Computed values

We ran r2SCAN+D3(BJ) on AlGaSnI6 (space group R3) and found that its lowest optical phonon at the zone centre (negative if imaginary) is 22.50 cm⁻¹.
We ran rev-vdW-DF2 on tetragonal Ag$_2$ZnAsS$_4$ (space group No. 121) and found that its density of states within about 0.2 eV of the Fermi level is 0.338 states/eV per atom.
We ran r²SCAN on trigonal CsTiO$_6$Cl (space group No. 149) ((0001) in-plane biaxial strain of +2.4%) and found that its static dielectric constant is 13.8.
We ran MACE-MPA-0 (machine-learned potential) on Pb4Cd2Se5Te (space group P-3m1) and found that its elastic constant C44 is 21.01 GPa, its Poisson's ratio (Hill average) is 0.328, its longitudinal speed of sound in a polycrystal is 3.011 km/s, its transverse speed of sound in a polycrystal is 1.523 km/s and its elastic Debye temperature is 165.9 K.
When cubic ScAgCuIn (space group No. 216) ((001) in-plane biaxial strain of -2%) is calculated with r2SCAN+SOC, the density of states within about 0.2 eV of the Fermi level is 0.357 states/eV per atom, the mean Fermi velocity is 6.126 10⁵ m/s, the energy relative to the unstrained cell is 3.346 meV/atom and the mean in-plane stress, positive in tension is -1.430 GPa.
When trigonal ScPd$_2$InGa$_2$ (space group No. 164) is calculated with HSE06, the calculated band gap is 0.00 eV.
We ran HSE06 on hexagonal LuIr (space group No. 194) ([0001] axis strained uniaxially by -1.2%) and found that its density of states within about 0.2 eV of the Fermi level is 0.593 states/eV per atom, its mean Fermi velocity is 3.500 10⁵ m/s, its energy relative to the unstrained cell is 1.099 meV/atom and its uniaxial stress, positive in tension is -1.138 GPa.
When orthorhombic Hf$_4$Nb$_4$InSn (space group No. 65) is calculated with PET-OMat-S (machine-learned potential), the lowest optical phonon at the zone centre (negative if imaginary) is 63.32 cm⁻¹.
When tetragonal NaAgGa$_2$Te$_4$ (space group No. 82) ((001) in-plane biaxial strain of -2.25%) is calculated with HSEsol, the lowest optical phonon at the zone centre (negative if imaginary) is 24.83 cm⁻¹.
We ran PET-MAD-S 1.6+D3(BJ) (machine-learned potential) on monoclinic HfZr$_3$S$_8$ (space group No. 6) and found that its bulk modulus is 38 GPa.
When tetragonal BaAl$_2$Po$_4$ (space group No. 97) is calculated with MS0 (remark: doubtful: it includes the strain energy of another functional's geometry), the formation energy is -0.64 eV per atom.
When BaY (space group Pmmn) is calculated with r²SCAN, the density of states within about 0.2 eV of the Fermi level is 1.714 states/eV per atom, the mean Fermi velocity is 2.151 10⁵ m/s, the Drude plasma energy (mean over directions) is 2.509 eV and the resistivity times mean free path, ρλ (mean over directions) is 23.37 10⁻¹⁶ Ω m².
When Hf5ZrAs8 (space group I-4) is calculated with r2SCAN+SOC, the density of states within about 0.4 eV of the Fermi level is 0.170 states/eV per atom and the energy of mixing from Hf3As4 and Zr3As4 in the I-43d structure is -0.037 meV/atom.
When ZnGa2SiAs4 (space group I-42m) (+1% biaxial strain in the (100) plane) is calculated with r²SCAN, the volume is 22.3 Å³ per atom.
We ran DD-RSH-CAM on zinc-blende MgSe ((111) in-plane biaxial strain of -1.2%) and found that its calculated smallest direct gap is 4.303 eV. Experimentally, unstrained MgSe (zinc blende, F-43m) has a band gap of 4.05 eV (300 K).
When trigonal CaMg$_2$S$_3$ (space group No. 164) is calculated with TASK, the hole mass (harmonic mean over directions) is 0.611 m_e.